Computed values

1. K₂AlRhSeS₃ (Cm), 2 + 2 superlattice: DFT-HSE06 density 3.791 g/cm³, mean distance to the nearest neighbour 2.601 Å, lattice constant a 15.75 Å, lattice constant b 3.678 Å, lattice constant c 12.61 Å, β of the conventional cell 113.2 °
2. SrCoPdGa (Pmm2), 1 + 1 superlattice: DFT-r2SCAN density 6.288 g/cm³, mean distance to the nearest neighbour 2.609 Å, lattice constant a 4.279 Å, lattice constant b 6.782 Å, lattice constant c 5.873 Å, mean distance from Pd to its 6 nearest neighbours 2.601 Å
3. Ti4ZnRh (P4/nmm), 2 + 2 superlattice: DFT-r2SCAN density 6.350 g/cm³, mean distance to the nearest neighbour 2.711 Å, lattice constant a 3.048 Å, lattice constant c 20.25 Å, mean distance from Rh to its 8 nearest neighbours 2.679 Å, mean distance from Zn to its 8 nearest neighbours 2.746 Å
4. CuAgAs2S2 (P21/c), 2 + 2 superlattice: DFT-r2SCAN density 5.034 g/cm³, mean distance to the nearest neighbour 2.297 Å, lattice constant a 7.824 Å, lattice constant b 5.640 Å, lattice constant c 11.53 Å, β of the conventional cell 92.20 °